Calculated properties

## the gas-phase reaction Al(N(CH3)2)2(dmap) → Al(N(CH3)2)2 + dmap, dmap: 1-dimethylamino-2-propoxide
a collision-limit estimate on PBE0-D3(BJ) with Lindemann falloff results
remark: not checked against measurements
log10 of the upper limit to the rate constant in s⁻¹ at 300 °C in 100 Pa of N₂: -27.0

## the gas-phase reaction N(CH3)3 → N(CH3)2 + CH3
a collision-limit estimate on r²SCAN-D4//PBE0-D3(BJ) with Lindemann falloff results
remark: not checked against measurements
log10 of the upper limit to the rate constant in s⁻¹ at 300 °C in 100 Pa of N₂: -6.7

## gas-phase reaction AlH2(Me-amd) → AlH2(CH3) + CH3NCNCH3, Me-amd: N,N'-dimethylacetamidinate
transition-state theory on PBE0-D3(BJ) with Lindemann falloff results
remark: the same calculation in ωB97M-V missed its lab check on main-group rates; the saddle lies below the separated products; a bond opens before this saddle, over an unknown barrier
log10 of the upper limit to the rate constant in s⁻¹ at 300 °C in 100 Pa of N₂: -9.3

## gas-phase reaction CH2CHCHCCCH2 → CH2CCHCCCH2 + H
a collision-limit estimate on CCSD(T)//PBE0-D3(BJ) with Lindemann falloff results
remark: not checked against measurements
log10 of the upper limit to the rate constant in s⁻¹ at 300 °C in 100 Pa of N₂: -17.9